1. amorphous SiO2 with 1.4 free OH per nm², top Si atom (originally bonded to 4 O) carrying 4 acac (the surface has 4 H on its O atoms), 1.45 nm² cell: r²SCAN+rVV10 (remark: a state may be metastable; another Si also takes a fifth neighbour, which the equation doesn't show; one patch of a glass that a learned potential made; the site is in a strained three-membered ring; the surface is metastable, as it has a lower form) outward displacement of the Si atom 3.10 Å